DFT results

At the PET-MAD-S 1.6+D3(BJ) (machine-learned potential) level, V_Se⁰ (site 6 of 6) in triclinic InGa3TeSe3 (No. 1) (32-atom simulation cell, with respect to the elemental phases) shows an energy of formation of 2.48 eV.
At the DFT (PBEsol) level, a neutral O vacancy in ZrO2 (P42/nmc) (24-atom cell, Zr-rich) shows an energy of formation of 0.69 eV.